DFT results

crystal & space group & system & method & electron affinity [eV] \\
\hline
LaAsS & Pnma & (010) surface, 7.9 Å film & r²SCAN+D3(BJ)-ATM & 4.26 \\
BaPtTe & P63/mmc & (11-20) surface, 4.6 Å film & r²SCAN & 2.62 \\
PtSe2 & R-3m & sheet, 2 layers & MS-PBEl & 4.24 \\
InAl2PSb2 & #156 & (11-20)-oriented surface, 6.4 Å film & MS-B86bl & 4.62 \\